zinc-blende ZnSe, under 2 GPa pressure | PBEsol | direction-averaged hole mass m$_{h}$ (harmonic mean) 0.227 mₑ; vs expt.: ZnSe (F-43m) at ambient pressure: hole mass 0.6 m_e (density-of-states)
chalcopyrite-type NaPN$_{2}$ | GW (G0W0@PBE) | calculated direct band gap 6.671 eV